With HSE06 on r²SCAN geometries, we obtain for an O atom (bonded to 2 In and 2 Zn; 3.35 Å from the defect) at an O vacancy (charge +2; the missing O was bonded to 1 Ga and 2 Zn; nearest metals Zn at 2.2 Å, Zn at 2.4 Å, Ga at 2.5 Å, Ga at 2.7 Å and Ga at 2.7 Å) in amorphous InGaZnO₄ generated with a cooling rate of 270 K/ps (remark: such values missed their lab check; a learned potential made the glass; includes a lasting rearrangement of the glass; the sign means little, as η is near 1) a C_Q(¹⁷O) of 3.22 MHz. Calculations on an O atom (bonded to 3 In; 3.48 Å from the defect) at an O vacancy holding one H (charge -1; as H on metal; the missing O was bonded to 4 In; nearest metals In at 2.2 Å, In at 2.2 Å, In at 2.2 Å, In at 2.3 Å and In at 3.6 Å) in amorphous 10:1:1 indium-gallium-zinc oxide with HSE06 on r²SCAN geometries (remark: such values missed their lab check; a learned potential made the glass; it may ionize in a larger cell; metals trap two of the electrons, and in HSE06 such forms are almost never as stable as charge +1) yield a C_Q(¹⁷O) of 5.91 MHz.